Simulation summary

With r2SCAN, we obtain for P substituting for S (6-fold site) in Ca3Sc3ZnS8 (space group R-3m) (1 in 16) a N(E) within ~0.4 eV of E<sub>F</sub> of 0.167 states/eV per atom.
Calculations on a Ge<sub>Si</sub> center in CoAl<sub>6</sub>Si<sub>2</sub> (space group P-62m) (16.7% Ge-doped) with HSE06 yield a N(E) within ~0.4 eV of E<sub>F</sub> of 0.196 states/eV per atom.
Calculations on a N<sub>i</sub><sup>0</sup> center in ordered Ta<sub>0.125</sub>Nb<sub>0.875</sub> (space group I4/mmm) (32 atoms per supercell) with optB88-vdW yield a N(E) within ~0.4 eV of E<sub>F</sub> of 1.245 states/eV per atom.
With HSE06, we obtain for S substituting for Sb (next to 2 B) in In2BSb3 (space group I-4m2) (1 in 15) (remark: doubtful: a missing or small moment may come from starting with too little spin, or none) a N(E) within ~0.4 eV of E<sub>F</sub> of 0.122 states/eV per atom.